## NiSi (Pnma), free-standing 0.5 nm thick (010) film, 3 atomic layers, 300 K, current along [100]
r2SCAN results
remark: not checked against measurements
ballistic conductance per unit width G/W: 3.80 G₀/nm
ballistic conductance per unit cross-sectional area: 0.588 ×10¹⁵ S/m²
ballistic conductance per unit area normalised by its bulk value: 0.909
σ/σ_bulk (same constant τ): 0.533

## adsorbate-free Ge(100) with buckled Ge-Ge dimers in a p(2×2) arrangement, O atom (bonded to Mo, and to Ge of the surface) of intact adsorbed MoO2Cl2, 0.78 nm⁻² coverage
PBEsol ΔSCF on r2SCAN+rVV10 geometries results
remark: its lab check passed, but had no case like this; less sure, as electrons probably drifted into a level that the hole pulls down
O 1s binding energy (referenced to the vacuum level of the adsorbate-free surface, calibrated to one measured line): 535.72 eV

## amorphous phase of In-Ga-Zn-O with 1:1:4 cation stoichiometry, Zn atom (bonded to 4 O at 1.91 to 2.02 Å), sample 1, generated by quenching, no defect introduced
r2SCAN results
remark: such values missed their lab check; a learned potential made the glass
⁶⁷Zn quadrupole coupling C_Q (eQV_zz/h): 14.6 MHz
quadrupolar asymmetry parameter ηQ: 0.73

## NH3 adsorbed on NH-precovered Ru(0001) with 9.8 NH per nm², in-plane cell area 1.02 nm²
RPBE//rev-vdW-DF2 results
remark: the same calculation in rev-vdW-DF2 missed its lab check on clean surfaces; the layer rearranges into a higher form than its reference, and a lower one may exist
binding energy to the surface (negative if bound): 0.27 eV
coverage-induced change in adsorption energy from the clean surface (positive if weaker): 0.92 eV

## gas-phase reaction SiH2Et2 → SiHEt2 + H
ωB97M-V//PBE0-D3(BJ) results
reaction enthalpy for bond cleavage at 298 K: 394.7 kJ/mol
reaction Gibbs free energy at 298 K and 1 bar: 358 kJ/mol
reaction Gibbs free energy at 500 K and 1 bar: 332 kJ/mol
reaction Gibbs free energy at 700 K and 1 bar: 305 kJ/mol

## pristine TiN(100), C atom (bonded to H, O and 2 C) of intact adsorbed AlMe2(OiPr), 0.86 nm⁻² coverage
r2SCAN+rVV10 results
C–H bond length: 1.10 Å
C–O bond length: 1.42 Å
r(C-C): 1.52 Å
vertical distance above the highest heavy atom of the adsorbate-free surface: 3.2 Å

## w-AlN:Y with Y at 8.33% of cation sites, located in every other (0001) cation plane, σ = 0, Al44Y4N48 supercell, monodomain
r2SCAN+rVV10 results
remark: not checked against measurements
piezoelectric tensor element e33: 1.59 C/m²
piezoelectric tensor element e31: -0.63 C/m²
piezoelectric tensor element e15: -0.37 C/m²
effective thin-film piezoelectric coefficient e31,f: -1.15 C/m²

## isolated neutral V–Xe diatomic system, zero of energy at infinitely separated atoms, lowest electronic state obtained
scalar-relativistic CCSD(T) results
remark: not checked against measurements
V(r = 0.9 Å): 275.2 eV
V(r = 1 Å): 184.1 eV
V(r = 1.1 Å): 122.5 eV
V(r = 1.2 Å): 82.72 eV
V(r = 1.3 Å): 56.43 eV
V(r = 1.4 Å): 39.13 eV